- the aqueous equilibrium [Sn(H2O)5]²⁺ + C6H4N3⁻ ⇌ [Sn(C6H5N3)(OH)(H2O)2]⁺ + 2 H2O, ligand, in any protonation state: benzotriazole: ωB97M-V/C-PCM//B3LYP-D4 with no outer waters (remark: the same calculation in ωB97M-V/SMD missed its lab check) log10 of the stability constant at 25 °C 14.7
- the reaction Cu(CH3)* → Cu* + CH3* on Cu(111): rev-vdW-DF2 (remark: this method missed its lab check) forward activation barrier from the adsorbed reactant 0.51 eV
- bond-breaking step that turns adsorbed Ti(NH₂)I into adsorbed Ti(NH₂) plus iodine adatom on N/Ti-terminated TiN(100): harmonic transition-state theory on r2SCAN+rVV10//rev-vdW-DF2 (remark: the same calculation in rev-vdW-DF2 missed its lab check on barriers) lg(k_fwd/s⁻¹) at 200 °C -0.6, lg(k_fwd/s⁻¹) at 300 °C 1.9, lg(k_fwd/s⁻¹) at 400 °C 3.5, common logarithm of the rate constant of the back reaction in s⁻¹ per site, at 300 °C and unit coverages 13.1
- α-quartz SiO2 (P3221), Re on Si's site, net spin 4 μB at charge -1 and 3 μB at charge -2, in a metastable form at charge -2: HSE06 (remark: the spin is unsure; one vibration describes it poorly; such values missed their lab check) Huang–Rhys S of the final charge state -1 after a vertical transition at the geometry of charge state -2 140, effective phonon energy ħΩ in charge state -1, along the -1/-2 configuration coordinate 18 meV, Huang–Rhys S of the final charge state -2 after a vertical transition at the geometry of charge state -1 41, effective phonon energy ħΩ in charge state -2, along the -1/-2 configuration coordinate 24 meV, emission FWHM at 0 K for hole capture in charge state -2 0.59 eV